Q: What does PW91 give for the (010) surface of Mo2GeSi3 (space group Amm2) (6.8 Å film)?
A: The electronic density of states near the Fermi level (within about 0.2 eV) is 0.605 states/eV per atom.

Q: What does RPBE give for WC-type TaC(11-20) surface (9.1 Å slab)?
A: The electronic density of states near the Fermi level (within about 0.2 eV) is 0.544 states/eV per atom.

Q: What does r2SCAN give for MgCu (space group #99) (remark: doubtful)?
A: The electronic density of states near the Fermi level (within about 0.2 eV) is 0.313 states/eV per atom.

Task: estimate the WC result for CdPb(11-20) surface (space group #187) (10.2 Å slab) (remark: doubtful).
Answer: electronic density of states near the Fermi level (within about 0.2 eV) 0.430 states/eV per atom

Q: What does PBEsol give for cubic Ti2C(001) surface (8.5 Å slab)?
A: The electronic density of states near the Fermi level (within about 0.2 eV) is 0.609 states/eV per atom.

Q: What does PBEsol give for TiPdGe (space group #189)?
A: The electronic density of states near the Fermi level (within about 0.2 eV) is 0.487 states/eV per atom.

Q: What does PBE give for bcc Fe(001) surface (9.8 Å slab)?
A: The electronic density of states near the Fermi level (within about 0.2 eV) is 1.078 states/eV per atom, the spin polarization ratio near the Fermi energy is -15.43 % and the largest local magnetic moment (spin contribution) is 3.087 μ_B.

Task: estimate the PBE result for the (100) surface of LiSnSb (space group Cmc21) (4.3 Å film).
Answer: electronic density of states near the Fermi level (within about 0.2 eV) 0.437 states/eV per atom

Task: estimate the WC result for B1 InN(001) surface (11.6 Å slab) (remark: doubtful).
Answer: electronic density of states near the Fermi level (within about 0.2 eV) 0.073 states/eV per atom

Task: estimate the r2SCAN result for TiSi2-type TiGe2(001) surface (10.9 Å slab).
Answer: electronic density of states near the Fermi level (within about 0.2 eV) 0.676 states/eV per atom

Task: estimate the PBE result for Ni2GaSb(100) surface (space group #31) (7.3 Å slab).
Answer: electronic density of states near the Fermi level (within about 0.2 eV) 0.745 states/eV per atom

Q: What does LDA give for Ti2CN(11-20) surface (space group #166) (6.0 Å slab)?
A: The electronic density of states near the Fermi level (within about 0.2 eV) is 0.539 states/eV per atom.

Q: What does r2SCAN give for Sn4Ge3 (space group #12)?
A: The electronic density of states near the Fermi level (within about 0.2 eV) is 0.446 states/eV per atom.

Task: estimate the PBEsol result for Li4NiPdAs4 (space group #12).
Answer: electronic density of states near the Fermi level (within about 0.2 eV) 0.196 states/eV per atom

Q: What does PBE give for a (111) film of NiTi2 (with a thickness of about 10 Å)?
A: The electronic density of states near the Fermi level (within about 0.2 eV) is 1.827 states/eV per atom.

Task: estimate the PBE result for TiS2 (space group #164) (remark: doubtful).
Answer: electronic density of states near the Fermi level (within about 0.2 eV) 0.180 states/eV per atom

Task: estimate the PBE result for Nb2CN(11-20) surface (space group #156) (5.0 Å slab).
Answer: electronic density of states near the Fermi level (within about 0.2 eV) 0.379 states/eV per atom

Task: estimate the LDA result for a (110) film of FeN (ca. 9 Å thick, outermost iron exchanged for aluminum).
Answer: electronic density of states near the Fermi level (within about 0.2 eV) 0.460 states/eV per atom

Q: What does LDA give for FeNiB2 (space group #11)?
A: The electronic density of states near the Fermi level (within about 0.2 eV) is 0.386 states/eV per atom.

Q: What does r²SCAN+rVV10 give for a sheet of TiMoS4 (space group Cm) (1 layer)?
A: The electronic density of states near the Fermi level (within about 0.2 eV) is 0.496 states/eV per atom.

Q: What does PBE give for D019 MgCd3?
A: The electronic density of states near the Fermi level (within about 0.2 eV) is 0.277 states/eV per atom.

Q: What does r2SCAN give for Y2AlSi2(100) surface (space group #71) (10.2 Å slab)?
A: The electronic density of states near the Fermi level (within about 0.2 eV) is 0.595 states/eV per atom.

Task: estimate the PBE result for LiLaBi2 (space group #129).
Answer: electronic density of states near the Fermi level (within about 0.2 eV) 0.309 states/eV per atom

Q: What does PBE give for the (110) surface of TiRuAgAl (space group F-43m) (6.6 Å film)?
A: The electronic density of states near the Fermi level (within about 0.2 eV) is 0.756 states/eV per atom.